Calculated properties

B4CO4 in #36
functional: DFT-r2SCAN
bulk modulus: 261 GPa

I6K4V in #229
functional: r²SCAN+rVV10
formation energy: -1.40 eV per atom

YCo2Ni3Si3 in Cmcm
functional: DFT-r2SCAN
volume: 13.3 Å³ per atom

BaZnNpN3 in P21/m
functional: DFT-r2SCAN
density: 8.16 g/cm³
cohesive energy: 4.73 eV/atom

Au2BaCl4F2Pb in #35
functional: DFT-HSE06
calculated band gap: 3.08 eV

BaThO3 in R-3c
functional: DFT-HSE06
calculated band gap: 5.22 eV

Cl6MgNiRb2 in #164
functional: r²SCAN+rVV10
largest atomic moment: 1.59 μB
magnetisation: 0.00 T
lead of parallel spins over the best other order: -3 meV per magnetic atom

NaMn2CrO6 in C2/m
functional: r²SCAN+rVV10
volume: 11.4 Å³ per atom

Cu4Li3NiO8 in #12
functional: DFT-r2SCAN
calculated band gap: 0.00 eV

KAg2F7 in C2
functional: DFT-r2SCAN
energy above competing phases: 39 meV/atom

AgCl7Ta in #2
functional: r²SCAN+rVV10
formation energy: -1.28 eV per atom

AsGaY2 in #63
functional: DFT-r2SCAN
formation energy: -1.27 eV per atom